DFT results

| Compound | Space group | Case | Method | Remark | Result |
|---|---|---|---|---|---|
| Ba₂LaSnS₅ | Cmc2₁ | p-type conduction | HSE06+SOC | - | S (600 K, doping 1e+18 cm⁻³) 3 μV K⁻¹; S (600 K, doping 1e+19 cm⁻³) 3 μV K⁻¹; S (600 K, doping 1e+20 cm⁻³) 2 μV K⁻¹; S (600 K, doping 1e+21 cm⁻³) -4 μV K⁻¹ |
| Tl2GeO3 | Cmc21 | at 300 K | r2SCAN+rVV10 | - | lattice thermal conductivity along the c axis 1.7 W/(m K) |
| defect chalcopyrite ZnGa₂S₄ | I4̄ | electron carriers | HSE06+SOC | - | S (600 K, doping 1e+18 cm⁻³) -405 μV K⁻¹; S (600 K, doping 1e+19 cm⁻³) -215 μV K⁻¹; S (600 K, doping 1e+20 cm⁻³) -76 μV K⁻¹ |
| HgCdS₂ | R3m | p-type conduction | r2SCAN+SOC | The undoped crystal's own electrons and holes change the coefficient by 10 μV/K or more up to 10¹⁸ per cm³ at 600 K and up to 10¹⁹ at 900 K, and the second set's often at heavier doping and lower temperature too. Those values, of which some even have their sign reversed, hang on the gap, and on giving electrons and holes the same relaxation time. r2SCAN usually makes a gap too narrow. HSE06 gives these bands a gap of 1.11 eV | S (300 K, doping 1e+18 cm⁻³) 556 μV K⁻¹; S (300 K, doping 1e+19 cm⁻³) 361 μV K⁻¹; S (300 K, doping 1e+20 cm⁻³) 185 μV K⁻¹; S (300 K, doping 1e+21 cm⁻³) 60 μV K⁻¹ |
| NiAuF | Pmn2₁ | - | r²SCAN | - | net magnetic moment μ 0.00 μB/atom |
| MgGa₂SnO₆ | R3 | - | r²SCAN | - | maximum e33 over all directions 1.07 C/m²; maximum longitudinal piezoelectric strain coefficient 5.1 pC/N; max. piezo charge constant d (shear mode) 9.3 pC/N; magnitude of dh 3.8 pC/N; largest longitudinal open-circuit electric field per unit uniaxial stress 44.3 mV m/N; largest squared electromechanical coupling coefficient for thickness vibration 3.2 % |
| Li₂ZnGeS₄ | Pc | p-type conduction | HSE06+SOC | - | maximum PF/τ at 300 K 9.3 ×10¹⁰ W/(m K² s); maximum PF/τ at 600 K 22 ×10¹⁰ W/(m K² s); maximum PF/τ at 900 K 30 ×10¹⁰ W/(m K² s) |
| Zr₃Al | Pm3̄m | - | r²SCAN | - | superconducting transition temperature for μ* = 0.10 1.3 K; superconducting transition temperature for μ* = 0.16 0.28 K |